Calculated properties

| Crystal | Space group | Functional | Magnetization M [μB per atom] |
|---|---|---|---|
| C6H6Cl2CuN4 | P-1 | r2SCAN+rVV10 | 0.1 |
| SrCo2Ga2B | P4/mmm | DFT (r2SCAN) | 0.0 |
| Y4InSi | P2_1/m | DFT (r2SCAN) | 0.1 |
| MnIrBr6 | P-31m | r2SCAN+U+rVV10 | 0.5 |
| Mn3FeN | Pm-3m | DFT (r2SCAN) | 0.0 |
| Cs2VBr4F2 | C2/m | r2SCAN+U+rVV10 | 0.0 |
| Ca6Pb2N | Fm-3m | DFT (r2SCAN) | 0.1 |
| KTl2NpBr8 | C2/m | r2SCAN+rVV10 | 0.3 |
| VCrPd14 | P4/mmm | DFT (r2SCAN) | 0.0 |
| La2CoRuAl6 | Fm-3m | DFT (r2SCAN) | 0.0 |
| AgCu3O4 | P4_2/m | r2SCAN+U | 0.0 |
| ScHf5Co6 | Cmmm | DFT (r2SCAN) | 0.4 |
| La5Au3 | C2/m | DFT (r2SCAN) | 0.1 |
| Cu(O2)F | C222_1 | r2SCAN+rVV10 | 0.0 |
| NaY2OsO6 | P2_1/c | DFT (r2SCAN) | 0.0 |
| Ti2PdCu2Zn2 | R-3m | DFT (r2SCAN) | 0.0 |
| Ca2PbNpO6 | R3 | DFT (r2SCAN) | 0.0 |
| NaCu6InO8 | Pm-3 | DFT (r2SCAN) | 0.0 |
| TaNiSe5 | Cmcm | r2SCAN+rVV10 | 0.0 |
| ZnCo4Se8 | F-43m | DFT (r2SCAN) | 0.0 |
| KRhVS3 | P21/m | DFT (r2SCAN) | 0.0 |
| SrV2As2 | I4/mmm | DFT (r2SCAN) | 0.0 |
| Fe2NiIr6 | P4_2/mnm | DFT (r2SCAN) | 0.0 |
| ordered RbHg1.5Zn0.5F6 | R-3m | DFT (r2SCAN) | 0.0 |
| Co4B6O13 | I-43m | r2SCAN+U | 0.0 |
| Li5AmO6 | C2/m | DFT (r2SCAN) | 0.2 |
| Na3EuF6 | R-3 | DFT (r2SCAN) | 0.6 |
| Cs2OsCl6 | I4/mmm | r2SCAN+rVV10 | 0.0 |
| CaLa2Ni6 | P6/mmm | DFT (r2SCAN) | 0.0 |
| La3GdZr4O14 | R-3m | DFT (r2SCAN) | 0.3 |
| Sc3MgFe2 | P4/mmm | DFT (r2SCAN) | 0.0 |
| La8Bi3Sb3 | C2 | r2SCAN+rVV10 | 0.2 |